Computed values

HfSc (Pmmn, #59)
functional: r2SCAN
elastic stiffness C11: 145 GPa
elastic stiffness C12: 40.4 GPa
elastic stiffness C13: 57.9 GPa
elastic stiffness C22: 148 GPa
elastic stiffness C23: 51.6 GPa
elastic stiffness C33: 133 GPa